With PET-OMat-S (machine-learned potential), we obtain for manganese disilicide (MnSi2) (space group P6422, #181) (in the VSi2 lattice) (remark: without LO-TO splitting) a top zone-centre optical mode of 406 1/cm. With r2SCAN, we obtain for YGaSe2 (space group Pm, #6) a harmonic mean of the directional hole effective masses of 0.153 m_e.